DFT results

DFT (PBEsol) run on Co4V4N (Imm2, No. 44), -1% [010] uniaxial strain finished: net magnetic moment = 0.13 μB per atom
DFT (r2SCAN) run on HfZrTi2W8 (P3m1), +2.4% biaxial strain in the (0001) plane finished: volume = 18.3 Å³ per atom
PET-OMat-S (machine-learned potential) run on Ga6CuIr (P-6m2, No. 187) finished: formation energy = -0.09 eV per atom
DFT (PBEsol) run on Sc3Al2N5 (I4/mmm), +3.38% shear strain between [110] and [001] finished: energy relative to the unstrained cell = 6.913 meV/atom, shear stress = 6.422 GPa
DFT (PBE) run on SnPb6S7 (R-3m, No. 166) (remark: doubtful) finished: mean electron effective mass = 0.14 electron masses
DFT (r2SCAN) run on NiSi (Pmmn, No. 59) finished: lowest optical phonon at the zone centre (negative if imaginary) = 180.0 cm⁻¹
MACE-MPA-0 (machine-learned potential) run on TiSnSr2O6 (P4/mmm, No. 123) finished: shear modulus (Hill average) = 92.81 GPa, Young's modulus (Hill average) = 232.0 GPa, elastic constant C11 = 281.4 GPa, elastic constant C12 = 101.2 GPa, elastic constant C13 = 86.37 GPa, elastic constant C33 = 281.3 GPa
DFT (PBEsol) run on AlB2-type ScB2, -1.5% [1-100] uniaxial strain finished: lowest optical phonon at the zone centre (negative if imaginary) = 428.8 cm⁻¹
MACE-MPA-0 (machine-learned potential) run on InAlGa2As3Sb (Pmm2, No. 25), (010) plane strained biaxially by -3% finished: volume = 25.4 Å³ per atom
DFT (PBEsol) run on AlNaTe2 (I4/mcm, No. 140), (001) plane strained biaxially by -1.5% finished: volume = 27.2 Å³ per atom
r2SCAN+SOC run on Mo4Ti8CN3 (P-3m1, No. 164), at 8 gigapascals finished: calculated band gap = 0.00 eV
rev-vdW-DF2 run on Te (Pm-3m, No. 221), Pmma before structural optimization finished: density of states within about 0.4 eV of the Fermi level = 0.604 states/eV per atom, energy relative to the Pm-3m structure = -0.31 meV/atom
DFT (PBEsol) run on BiCsO3 (Pm-3m, No. 221) (remark: doubtful) finished: density of states within about 0.2 eV of the Fermi level = 0.606 states/eV per atom
PBE+D3(BJ) run on VMoS4 (P-3m1, No. 164), uniaxially strained by +1% along [1-100], zero transverse strain finished: density of states within about 0.4 eV of the Fermi level = 0.270 states/eV per atom, spin polarisation near the Fermi level = -19.59 %, largest spin moment on one atom = 0.735 μB, energy relative to the unstrained cell = 0.937 meV/atom, uniaxial stress, positive in tension = 2.022 GPa
PBE+D3(BJ) run on Cu6P3As (R-3m) finished: density of states within about 0.2 eV of the Fermi level = 0.597 states/eV per atom
DFT (PBE) run on CO2 (P43212, No. 96) finished: lowest optical phonon at the zone centre (negative if imaginary) = 155.8 cm⁻¹, mean electronic relative permittivity = 3.282